Computed values

ordered Hf0.5Ti0.5O2 (P2/c) | DFT (r2SCAN) | average volume per atom: 13 Å³ per atom
F6NiZr (Fm-3m), -1.5% biaxial strain in the (001) plane | PBE0-1/3 | maximum site-projected spin moment: 1.830 μ_B | E_strained − E_unstrained: 5.693 meV/atom | mean in-plane stress (negative in compression): -3.972 GPa
LiScTe2 (P3m1) | DFT (PBEsol) | average volume per atom: 28 Å³ per atom
3R-CS2Ta2 | HSE06+D3(BJ) | density of states within about 0.2 eV of the Fermi energy: 0.233 states/eV per atom
AlNbO4 (P2/c), +2% biaxial strain in the (100) plane | DFT (r2SCAN) | wavenumber of the lowest-lying optical phonon at the Brillouin zone centre (negative if imaginary): 146.4 cm-1 | relative permittivity εr (electronic contribution, averaged over directions): 4.640 | direction-averaged n(0): 2.154
Pt3SSe2Te3 (P3m1), +2% uniaxial strain along [1-100] | rVV10 | average volume per atom: 24 Å³ per atom
C4MoTa2Zr (Pmmm) | r2SCAN+SOC | density of states within about 0.2 eV of the Fermi energy: 0.340 states/eV per atom
GeSi3Te4Ti4 (I-42m) | DFT-LDA (remark: doubtful: it includes the strain energy of another functional's geometry) | heat of formation: -0.7 eV/atom